HSE06 gives As on N's site in wurtzite AlN (P63mc) (charge +3, spin 1/2, about C1 symmetry, nucleus: Al with 3 N at 1.82 to 1.85 Å and 1 As at 2.51 Å, 2.51 Å from the atom with the most spin) a quadrupole coupling eQVzz/h of ²⁷Al of 21.6 MHz, a field-gradient asymmetry η of 0.22, a net spin on the atom (in its Voronoi cell) of 0.054 electrons, a net p spin on the atom (in its PAW sphere) of 0.012 electrons and a net d spin on the atom (in its PAW sphere) of 0.008 electrons.